First-principles data

Formula, Case, Method, Remark, Energy relative to AbC AcA stacking [meV per unit cell]
antiparallel bilayer of H-WTe2 on HfS2 in AbC BaB stacking, "stacking order: bottom → top, anions: uppercase, in-plane lattices: strained to match", HSE06-D3(BJ) on r²SCAN+rVV10 geometries, "not checked against measurements; rough, as the gap is nearly or fully closed; sensitive to the layer spacing, which this method didn't relax", 45.14